{"compound": "OH-terminated amorphous HfO2 (6.7 OH nm⁻²)", "system": "reaction O-H* + LaCp3 → O-La(C5H5)2* + CpH (LaCp3 = tris(cyclopentadienyl)lanthanum) at a full inhibitor layer of aniline (bound by aniline + OH* → C6H6N* + H2O; 4.2 per nm²), less one molecule per cell,, simulation cell cross-section 1.19 nm²", "method": "rev-vdW-DF2//r2SCAN+rVV10", "remark": "not checked against measurements; a surface atom is drawn up, over an unknown barrier; an unconfirmed saddle; one patch of a glass that a learned potential made", "ΔE_TS (vs. separated reactants) [eV]": 1.05, "activation barrier from the adsorbed state [eV]": 1.98, "change in transition-state energy on inhibition, inhibited minus uninhibited, most favourable site on each surface [eV]": 1.92}
{"compound": "bare (111) face of copper", "system": "reaction [C2H4S2]H* + Ru(EtCp)2 → [C2H4S2]Ru(EtCp)* + EtCpH (Ru(EtCp)2 = bis(ethylcyclopentadienyl)ruthenium) at a full inhibitor layer of 1,2-ethanedithiol (bound by ethanedithiol → C2H5S2* + ½ H2; 6.1 per nm²), simulation cell cross-section 1.48 nm²", "method": "r2SCAN+rVV10", "remark": "not checked against measurements", "ΔE_TS (vs. separated reactants) [eV]": 1.04, "activation barrier from the adsorbed state [eV]": 1.78, "final-state energy with products adsorbed, relative to reactants at infinite separation [eV]": -0.20, "energy of the separated products relative to the separated reactants [eV]": 1.27}
{"compound": "(2×2)-O/Ru(0001) with 1/4 ML of O at hcp sites", "system": "reaction Ru(EtCp)2 → C14H17Ru* + H* (by C-H scission, with the H going to the surface's O; Ru(EtCp)2 = bis(ethylcyclopentadienyl)ruthenium) at a full inhibitor layer of butanethiol (bound by BuSH → C4H9S* + ½ H2; 5.7 per nm²), surface cell area 1.76 nm², p = 10 Pa", "method": "transition-state theory on rev-vdW-DF2//r2SCAN+rVV10", "remark": "not checked against measurements; from a constrained structure, not a true saddle; the final products' energy is unknown; the inhibitors move aside, over an unknown barrier; with estimated vibrations", "log10(net TOF / s⁻¹) at 150 °C, without competing reactions": -56.0, "log10(net TOF / s⁻¹) at 250 °C, without competing reactions": -45.5, "log10(net TOF / s⁻¹) at 350 °C, without competing reactions": -38.3}
{"compound": "bare TiN(100)", "system": "bis(ethylcyclopentadienyl)ruthenium adsorbed on a full inhibitor layer of butylsilane (bound by SiH3(nBu) → SiC4H11* + ½ H2; 5.6 per nm²), less one molecule per cell,, 1.78 nm² cell", "method": "r2SCAN+rVV10", "remark": "not checked against measurements", "molecular adsorption energy, E(surface + molecule) − E(surface) − E(molecule) [eV]": -0.63}